First-principles data

AlBr₂I [No. 194] by GGA-PBEsol → volume 30.6 Å3/atom